| Crystal | Space group | Method | Result |
|---|---|---|---|
| Cr2B3 | Cmcm | r²SCAN + SOC | magnetocrystalline anisotropy coefficient 0.023 MJ/m³; magneto-crystalline anisotropy energy E_MCA 0.0028 meV per magnetic atom |
| V5Mo4Fe | P4/mmm | r²SCAN + SOC | magnetocrystalline anisotropy coefficient -0.18 MJ/m³; magneto-crystalline anisotropy energy E_MCA -0.054 meV per magnetic atom |
| CoFeSe4 | P21/c | r²SCAN + SOC | magnetocrystalline anisotropy coefficient 0.10 MJ/m³; magneto-crystalline anisotropy energy E_MCA 0.064 meV per magnetic atom |
| Fe2Rh6Pt | C2/m | r²SCAN + SOC | magnetocrystalline anisotropy coefficient 0.55 MJ/m³; magneto-crystalline anisotropy energy E_MCA 0.21 meV per magnetic atom |
| TlMnF4 | C2/c | r²SCAN + SOC | magnetocrystalline anisotropy coefficient 0.29 MJ/m³; magneto-crystalline anisotropy energy E_MCA 0.16 meV per magnetic atom; magnetic anisotropy field H_K 1.4 T; hardness parameter κ 1.17; BH_max limit 53 kJ/m³ |
| CrMnP | P-62m | r²SCAN + SOC | magnetocrystalline anisotropy coefficient 0.28 MJ/m³; magneto-crystalline anisotropy energy E_MCA 0.036 meV per magnetic atom |
| Ti6Nb2Mo | P-3m1 | r²SCAN + SOC | magnetocrystalline anisotropy coefficient 0.25 MJ/m³; magneto-crystalline anisotropy energy E_MCA 0.061 meV per magnetic atom; magnetic anisotropy field H_K 1.7 T; hardness parameter κ 1.52; BH_max limit 27 kJ/m³ |
| CsZnCrTe3 | P21/m | r²SCAN + SOC | magnetocrystalline anisotropy coefficient 0.059 MJ/m³; magneto-crystalline anisotropy energy E_MCA 0.072 meV per magnetic atom |